DFT results

## RbPO3 in P21/c, electrons
HSE06 + spin-orbit coupling results
S (300 K, doping 1e+18 cm⁻³): -398 uV/K
S (300 K, doping 1e+19 cm⁻³): -208 uV/K
S (300 K, doping 1e+20 cm⁻³): -66 uV/K